Simulation summary

Compound & Space group & Method & Result \\
\hline
La1 Sb2 Y2 & P4/mbm & r2SCAN+rVV10 & La-5d N(E_F) per eV per La atom 0.65; La-4f N(E_F) per eV per La atom 0.049; Y-4d N(E_F) per eV per Y atom 0.49; Sb-5s N(E_F) per eV per Sb atom 0.003; Sb-5p N(E_F) per eV per Sb atom 0.050 \\
Ba2 Rh1 & P6_3mc & r2SCAN+rVV10 & Ba-5d N(E_F) per eV per Ba atom 0.45; Rh-4d N(E_F) per eV per Rh atom 0.091 \\
Pd1 S8 V4 & I-4m2 & r²SCAN & Pd-4d N(E_F) per eV per Pd atom 0.50; V-3d N(E_F) per eV per V atom 0.20; S-3p N(E_F) per eV per S atom 0.13 \\
Li1 Sr8 & I4/mmm & r²SCAN & Sr-4d N(E_F) per eV per Sr atom 0.69 \\
TiV6Sn6 & P6/mmm & r²SCAN & Ti-3d N(E_F) per eV per Ti atom 0.66; V-3d N(E_F) per eV per V atom 0.60; Sn-5s N(E_F) per eV per Sn atom 0.010; Sn-5p N(E_F) per eV per Sn atom 0.086 \\
Cr3 Pd2 & C2/m & r²SCAN & Cr-3d N(E_F) per eV per Cr atom 0.57; Pd-4d N(E_F) per eV per Pd atom 0.36 \\
BaIrSi & P4/nmm & r2SCAN+rVV10 & Ba-5d N(E_F) per eV per Ba atom 0.70; Ir-5d N(E_F) per eV per Ir atom 0.20; Si-3p N(E_F) per eV per Si atom 0.18 \\
Ba1 Ir1 La2 & R3m & r²SCAN & Ba-5d N(E_F) per eV per Ba atom 0.81; La-5d N(E_F) per eV per La atom 0.63; La-4f N(E_F) per eV per La atom 0.053; Ir-5d N(E_F) per eV per Ir atom 0.060 \\
Ag1 Ba1 Sr1 & C2/m & r²SCAN & Ba-5d N(E_F) per eV per Ba atom 1.04; Sr-4d N(E_F) per eV per Sr atom 0.77; Ag-4d N(E_F) per eV per Ag atom 0.026 \\